We ran r²SCAN on YTa2B6 (P6/mmm) and found that its unscreened free-electron (Drude) plasma energy is 6.30 eV, its lowest unscreened intraband plasma energy over electric-field directions is 6.12 eV, its energy of the lowest-lying plasmon is 21.46 eV, its plasmonic FOM (−Re ε/Im ε) at 633 nm is 0.03, its solar energy absorption of an opaque layer is 40 % and its T_lum (film thickness 10 nm) is 29 %.